Within DFT (r2SCAN), dilute-limit Cu incorporation in Ti4TaC2N3 [Immm, no. 71] is found to have a solution energy of Cu of 2.27 eV, a solution energy of Cu at the solubility limit of 2.27 eV, a Cu solute misfit volume ΔV of 0.9 Å³ and an enthalpy of solution at saturation relative to that from the pure element of 0.00 eV.
K2MgSiS4 [I-42m, no. 121] was studied in r2SCAN+rVV10, where its G-modulus equals 19 GPa and its modulus of elasticity equals 48 GPa.
NaFeB2O5 [P-1] was studied in DFT (r2SCAN), where its crystal density equals 3.23 g cm⁻³, its ΔE vs. competing phases equals 72 meV per atom and its atomisation energy per atom equals 5.82 eV atom⁻¹.
Within DFT (r2SCAN), Ba2Zn7(AsO4)6 [P-3] is found to have a volume per atom of 14.6 Å³ per atom.
Within hybrid DFT (HSE06), Ac2Pd2O7 [Fd-3m, no. 227] is found to have a calculated E_gap of 1.81 eV.
A (010) slab of Cu2HgGeSe3S [Cm, no. 8] was studied in RPBE, where its energy of hydrogen adsorption with the revised Perdew–Burke–Ernzerhof (RPBE) functional equals 0.54 eV.
Within DFT (r2SCAN), Ge3SiO8 [P21/c] is found to have a volume per atom of 8.9 Å³ per atom.
A S dopant on a Cl site (S_{Cl}) in HfW3Cl10 [C2/m, no. 12] was studied in the study of a defect (r2SCAN+rVV10, against HSE06's band edges), where its E_form (mid-gap Fermi level, growth conditions favoring the defect) equals 0.45 eV.
Sc17Mo3TcO36 [P1, no. 1] was studied in DFT (r2SCAN), where its G-modulus equals 78 GPa and its modulus of elasticity equals 206 GPa.
Hg2CdBe3Te6 [C2, no. 5] was studied in r2SCAN+rVV10, where its enthalpy of formation equals -0.36 eV atom⁻¹.
The Ag interstitial (Ag_{i}) in Rb4Tl2PbHg8CdS16 [F222, no. 22] was studied in r2SCAN+rVV10, where its Eb of one added Ag atom equals -0.32 eV, its ΔV on adding one Ag atom equals 26.0 Å³ and its change in total magnetic moment of the cell on adding one Ag atom equals 1 μ_B.
Mg3HfTi5O3N6 [C2/m, no. 12] was studied in DFT (r2SCAN), where its volume per atom equals 9.8 Å³ per atom.
Within DFT (r2SCAN), Nb7C6 [R-3, no. 148] is found to have a G-modulus of 169 GPa and a modulus of elasticity of 414 GPa.
Within DFT (r2SCAN), the (11-1) surface of CdUO4 [P21/c] is found to have an E_surf of 0.78 J/m2.
Within DFT (r2SCAN), ScSiS3 [C2/m, no. 12] is found to have a volume per atom of 22.3 Å³ per atom.
Within r2SCAN+rVV10, Tl2CuVSe4 [C2/c, no. 15] is found to have an enthalpy of formation of -0.60 eV atom⁻¹.
Within r2SCAN+U, Ni10Mn3O16 [C2/m] is found to have a crystal density of 5.83 g cm⁻³ and a ΔE vs. competing phases of 24 meV per atom.
Within DFT (r2SCAN), Ti5Nb4Pt6B18 [R-3m, no. 166] is found to have an enthalpy of formation of -0.79 eV atom⁻¹.
A (011) slab of TaNb2O6 [P21/c, no. 14] was studied in DFT (r2SCAN), where its E_surf equals 1.17 J/m2.
Mn2AuTe6 [Pbca, no. 61] was studied in DFT (r2SCAN), where its incompressibility equals 44 GPa.
As measured, Ge3N4 (phase not stated) has a density of 5.2 g/cm³. Within DFT (r2SCAN), beta-Ge3N4 is found to have a crystal density of 5.24 g cm⁻³ and an atomisation energy per atom of 4.52 eV atom⁻¹.
Within r2SCAN+rVV10, AgHfF7 [P21, no. 4] is found to have a G-modulus of 38 GPa and a modulus of elasticity of 93 GPa.
MnP-type PtSi was studied in r2SCAN+rVV10, where its total magnetic moment per atom equals 0.00 μ_B/atom.
Within DFT (r2SCAN), LiZr30Ge8N10Te4 [P2/m, no. 10] is found to have a volume per atom of 18.4 Å³ per atom.